ZnInGaO4 (space group R3m), Sc on Ga's site, ordered model, neutral, 1e20 defects/cm³, 300 K, relaxation-time approximation by HSE06 (partly with r2SCAN force constants) + T-matrix and Boltzmann transport (remark: the same calculation in r2SCAN missed its lab check; the real, disordered material conducts heat much less well) -> phonon mean free path (below which 50% of the heat is carried) 150 nm